Computed values

NbSn<sub>3</sub> [Imm2]; r2SCAN; electrons per atom (filled shells, Nb 4d): 4.4; band centre from the Fermi level (filled shells, Nb 4d): -1.99 eV; electrons per atom (filled shells, Sn 5s): 1.4; band centre from the Fermi level (filled shells, Sn 5s): -7.24 eV; electrons per atom (filled shells, Sn 5p): 2.5; band centre from the Fermi level (filled shells, Sn 5p): -3.35 eV
LuIn3 [Pm-3m]; r2SCAN; electrons per atom (filled shells, In 5p): 2.0; band centre from the Fermi level (filled shells, In 5p): -3.38 eV